Calculated properties

reaction Rh(Me-amd)(CO)2* + H* → Rh(CO)2* + HMe-amd* on Si-terminated MnP-type RhSi(011) (axes b < a < c), HMe-amd: N,N'-dimethylacetamidine, Me-amd: N,N'-dimethylacetamidinate by harmonic transition-state theory on optB88-vdW//rev-vdW-DF2 (remark: the same calculation in rev-vdW-DF2 missed its lab check on barriers) -> log10 of the forward rate coefficient in s⁻¹ per surface site at 200 °C, for unit coverages of the reactants 6.6, log10 of the forward rate coefficient in s⁻¹ per surface site at 300 °C, for unit coverages of the reactants 7.6, log10 of the forward rate coefficient in s⁻¹ per surface site at 400 °C, for unit coverages of the reactants 8.4, 300 °C reverse rate constant per site at unit coverages, log10(k/s⁻¹) 2.5
orthorhombic palladium monosilicide (PdSi) [Pnma], anti-site disordering, long-range order parameter 0.75, where 1 is ordered and 0 random by PBEsol (remark: a cell changed shape, which a film might not allow) -> N(E_F) 0.30 states/(eV atom), energy per atom relative to the perfect crystal 0.148 eV atom⁻¹
amorphous indium-zinc oxide (1:3 In:Zn), O atom (bonded to 2 In and 2 Zn at 1.90 to 2.22 Å), defect-free, quenched sample 1 by LAK on r2SCAN geometries (remark: such values missed their lab check; a learned potential made the glass) -> oxygen-17 quadrupolar coupling C_Q 1.25 MHz
InGaZnO₄ (amorphous, low density, 4.75 g/cm³), O atom (bonded to 1 In and 2 Ga; 3.22 Å from the defect) at interstitial H (charge +1; as a hydroxyl; nearest metals Zn at 2.4 Å, In at 2.5 Å, Zn at 2.6 Å, Ga at 3.3 Å and Ga at 3.7 Å) by LAK on r2SCAN geometries (remark: such values missed their lab check; a learned potential made the glass) -> oxygen-17 quadrupolar coupling C_Q -4.61 MHz